DFT results

We ran PET-OMAD-S (machine-learned potential) on the v_{Pt}^{0} defect (next to 4 Pd and 8 Pt) in PdPt6Li (P4/mmm, #123) (32-atom supercell, elemental reference states) and found that its formation enthalpy is 1.4 eV. When the Ca_{i}^{0} defect in ZrHfCa2S6 (R3, #146) (30-atom supercell, elemental reference states) is calculated with LDA (remark: doubtful: it includes the strain energy of another functional's geometry), the formation enthalpy is -2.6 eV. We ran r²SCAN on a neutral Ta interstitial in Ta2AsP (Imm2) (36-atom cell, from the pure elements) (remark: doubtful: it includes the strain energy of another functional's geometry) and found that its formation enthalpy is 6.8 eV. When a neutral Ti vacancy in Hf4TiC5 (R-3m) (40-atom cell, from the pure elements) is calculated with GGA-PBEsol, the formation enthalpy is 9.4 eV. We ran rev-vdW-DF2 on the v_{Se}^{0} defect in SnGe2SeTe2 (P3m1, #156) (24-atom supercell, elemental reference states) and found that its formation enthalpy is 2.4 eV. We ran r2SCAN+D3(BJ) on a neutral Mg vacancy in MgGeP2 (I-42d) (32-atom cell, from the pure elements) (remark: doubtful: it includes the strain energy of another functional's geometry) and found that its formation enthalpy is 4.4 eV. When a neutral C vacancy (next to 2 Nb and 4 Ta) in TaNb2C3 (I4/mmm) (30-atom cell, from the pure elements) is calculated with GGA-PBE, the formation enthalpy is 0.5 eV. When the N_{i}^{0} defect in shandite In2Co3S2 (28-atom supercell, elemental reference states) is calculated with GGA-PBE (remark: doubtful: it includes the strain energy of another functional's geometry), the formation enthalpy is 1.2 eV. We ran LDA on the H_{i}^{0} defect in hcp lithium metal (48-atom supercell, elemental reference states) (remark: doubtful: it includes the strain energy of another functional's geometry) and found that its formation enthalpy is -0.8 eV. When the v_{Ti}^{0} defect in TiWSe2Te2 (P3m1, #156) (24-atom supercell, elemental reference states) is calculated with LDA (remark: doubtful: it includes the strain energy of another functional's geometry), the formation enthalpy is 3.4 eV. When the O_{i}^{0} defect in Y4SeSTe4 (Imm2, #44) (30-atom supercell, elemental reference states) is calculated with LDA, the formation enthalpy is -5.1 eV. When the v_{O}^{0} defect (next to 2 Nb) in NbTiBa2O6 (P4/mmm, #123) (30-atom supercell, elemental reference states) is calculated with GGA-PBEsol, the formation enthalpy is 6.6 eV.